Computed values

compound  system  functional  remark  log10 of the forward rate constant in s⁻¹ (200 °C)  log10 of the forward rate constant in s⁻¹ (300 °C)  log10 of the forward rate constant in s⁻¹ (400 °C)
the reaction O3* → O2* + O* on Ir(111) precovered with 2.9 PF3 per nm²  1.03 nm² cell  harmonic transition-state theory on RPBE//rev-vdW-DF2  a stray imaginary mode, so a lower structure may lie near; an adsorbed state may be short-lived; it may split as it lands; no saddle, as the path falls straight to the products  12.2  12.2  12.2
SiH(CH<sub>3</sub>)<sub>3</sub>* → Si(CH<sub>3</sub>)<sub>3</sub>* + H* on Ru(0001) at an hfac precoverage of 1.3 nm⁻²  1.59 nm² cell, hfac: hexafluoroacetylacetonate  harmonic transition-state theory on RPBE//rev-vdW-DF2  an adsorbed state may be short-lived; it may split as it lands; no saddle was found on the path; may be too fast, as any rise to the separated fragments isn't counted; the reactant is unbound in this method, so this means little  13.0  13.1  13.1